Within r²SCAN+rVV10 with HSE06 band edges, S_Se in Bi2Se2S (space group Pnma, orthorhombic) (crystallographic site 4c, frac. coords. [0.22, 0.25, 0.3]) (remark: further charges may be stable) is found to have an E(+2/0) - E_VBM of 0.24 eV and an E_CBM - E(+2/0) of 1.29 eV.
Within hybrid DFT (HSE06), Mg_Ga in Ga2SiS (space group I-42d, tetragonal) is found to have an E(+1/0) - E_VBM of 0.31 eV, an E_CBM - E(+1/0) of 1.81 eV, an E(0/−1) - E_VBM of 0.77 eV and an E_CBM - E(0/−1) of 1.35 eV.
Within hybrid DFT (HSE06), Ta_Sc in ScTaO4 (space group Pnc2, orthorhombic) is found to have an E(+2/+1) - E_VBM of 4.47 eV, an E_CBM - E(+2/+1) of 0.77 eV, an E(+1/0) - E_VBM of 4.84 eV, an E_CBM - E(+1/0) of 0.40 eV, an E(0/−1) - E_VBM of 4.85 eV and an E_CBM - E(0/−1) of 0.39 eV.
N_O in AuOF (space group R-3, rhombohedral) was studied in DD-RSH-CAM, where its E(+1/0) - E_VBM equals 0.56 eV, its E_CBM - E(+1/0) equals 4.64 eV, its E(0/−1) - E_VBM equals 4.26 eV and its E_CBM - E(0/−1) equals 0.94 eV.
Within r²SCAN+rVV10 with HSE06 band edges, H_i in Ga7Se10 (space group R32, rhombohedral) is found to have an E(+1/−1) - E_VBM of 1.87 eV and an E_CBM - E(+1/−1) of 0.69 eV.
Nb_W in Rb2WO4 (space group C2/m, monoclinic) was studied in DD-RSH-CAM (remark: further charges may be stable), where its E(+1/−1) - E_VBM equals 3.87 eV and its E_CBM - E(+1/−1) equals 4.88 eV.
Within r²SCAN with HSE06 band edges, S on Si's site in Ag2HgSiS4 (space group I-42m) is found to have an E(+2/+1) - E_VBM of 0.44 eV, an E_CBM - E(+2/+1) of 1.09 eV, an E(+1/0) - E_VBM of 0.61 eV, an E_CBM - E(+1/0) of 0.92 eV, an E(0/−1) - E_VBM of 1.10 eV and an E_CBM - E(0/−1) of 0.43 eV.
Within DFT (r2SCAN), the V_N–Mg_B pair in h-BN is found to have an E(+1/0) - E_VBM of 0.52 eV, an E(0/−1) - E_VBM of 3.72 eV and an E(−1/−2) - E_VBM of 4.86 eV.
Cl on O's site in BiScO4 (space group Cmmm) (site 4g at 0.31 0 0) was studied in r²SCAN with HSE06 band edges (remark: further charges may be stable), where its E(+1/0) - E_VBM equals 1.74 eV and its E_CBM - E(+1/0) equals 0.01 eV.
Within r²SCAN with HSE06 band edges, V_Ca in Sr5CaAl2O8F2 (space group Fmm2, orthorhombic) is found to have an E(−1/−2) - E_VBM of 1.48 eV and an E_CBM - E(−1/−2) of 4.52 eV.
Cl on O's site in PbTiO3 (space group C2/c) (site 8f at 0.14 0.22 0.85) was studied in hybrid DFT (HSE06), where its E(+1/0) - E_VBM equals 3.22 eV, its E_CBM - E(+1/0) equals 0.63 eV, its E(0/−1) - E_VBM equals 3.72 eV and its E_CBM - E(0/−1) equals 0.14 eV.
Within hybrid DFT (HSE06), Br vacancy in Bi4NbO8Br (space group Pbcn) (remark: By its imaginary polar vibration the perfect crystal would distort at 0 K, and these numbers are for the undistorted form) is found to have an E(+1/0) - E_VBM of 2.79 eV and an E_CBM - E(+1/0) of 0.00 eV.
V_Hf in Sr7Hf(BO3)6 (space group R-3, rhombohedral) was studied in r²SCAN with HSE06 band edges (remark: further charges may be stable), where its E(−3/−4) - E_VBM equals 2.93 eV and its E_CBM - E(−3/−4) equals 3.19 eV.
The H_i–C_O pair in monoclinic ZrO2 was studied in hybrid DFT (HSE06) (remark: C_O–H_i(+7) may not be converged; C_O–H_i(+5) may not be converged), where its E(+7/+5) - E_VBM equals 2.14 eV and its E_CBM - E(+7/+5) equals 3.07 eV.
Vac_N in Zn2VN3 (space group Cmc21, orthorhombic) (Wyck. 8b, frac. coords. 0.15 0.18 0.39) was studied in hybrid DFT (HSE06), where its E(+2/+1) - E_VBM equals 0.93 eV, its E_CBM - E(+2/+1) equals 1.41 eV, its E(+1/0) - E_VBM equals 1.56 eV and its E_CBM - E(+1/0) equals 0.79 eV.
Within hybrid DFT (HSE06), Zn_Mg in CsMgH3 (space group R-3m, rhombohedral) (Wyck. 3b, frac. coords. 0 0 0.5) is found to have an E(+2/0) - E_VBM of 1.79 eV and an E_CBM - E(+2/0) of 1.89 eV.